PBEsol run on monoclinic Sr2BC2N2(CN) (Cm) finished: formation enthalpy = -0.27 eV/atom
r²SCAN run on cubic Rb2TlPBr6 (Fm-3m) finished: magnetic moment = 0.00 μB/atom